Simulation summary

According to r2SCAN meta-GGA, an In atom (neighbours O at 2.01, 2.06, 2.16 and 2.22 Å; nearest metal Zn at 3.02 Å; 2.54 Å from the defect) at an O vacancy (charge +2; the missing O was bonded to 3 In; nearest metals In at 2.5 Å, In at 2.5 Å, In at 2.5 Å, In at 3.3 Å and Zn at 3.4 Å) in a-InGaZnO (In:Ga:Zn = 2:1:2) (remark: such values missed their lab check, which had only other elements; a learned potential made the glass; includes a lasting rearrangement of the glass) has a quadrupole coupling C_Q of ¹¹⁵In of 635 MHz and a field-gradient asymmetry η of 0.59.

At the HSE06 on r²SCAN geometries level, an In atom (with a share of the trapped electrons; neighbours O at 2.14, 2.14, 2.39 and 2.46 Å; nearest metal Zn at 2.60 Å; 1.85 Å from the defect) at an O vacancy holding one H (charge -1; as H on metal; the missing O was bonded to 2 In and 2 Zn; nearest metals Zn at 1.6 Å, In at 1.9 Å, Zn at 2.3 Å, In at 2.8 Å and Zn at 3.5 Å) in a-InGaZnO (In:Ga:Zn = 1:1:2) (remark: such values missed their lab check, which had only other elements; a learned potential made the glass; metals trap two of the electrons, and in HSE06 such forms are almost never as stable as charge +1) shows a quadrupole coupling C_Q of ¹¹⁵In of -382 MHz and a field-gradient asymmetry η of 0.88.

At the HSE06 on r²SCAN geometries level, an In atom (bonded to 5 O; 2.92 Å from the defect) at interstitial H (charge -1; as a hydroxyl; nearest metals In at 2.7 Å, In at 2.8 Å, In at 2.9 Å, In at 3.0 Å and Zn at 3.1 Å) in amorphous In-Ga-Zn oxide (In:Ga:Zn = 3:1:1) (remark: such values missed their lab check, which had only other elements; a learned potential made the glass; metals trap two of the electrons, and in HSE06 such forms are almost never as stable as charge +1; includes a lasting rearrangement of the glass; the sign means little, as η is near 1) shows a quadrupole coupling C_Q of ¹¹⁵In of 202 MHz.

At the r2SCAN meta-GGA level, an In atom (bonded to 4 O; 3.45 Å from the defect) at interstitial H (charge +1; as a hydroxyl; nearest metals Zn at 2.4 Å, Zn at 2.4 Å, Ga at 2.7 Å, In at 2.9 Å and Zn at 3.4 Å) in low-density amorphous InGaZnO$_{4}$ (4.75 g/cm³) (remark: such values missed their lab check, which had only other elements; a learned potential made the glass) shows a quadrupole coupling C_Q of ¹¹⁵In of 156 MHz and a field-gradient asymmetry η of 0.57.